V5RhAl2 (space group P-4m2) by MACE-MPA-0 (machine-learned potential) → volume per atom 14 Å3/atom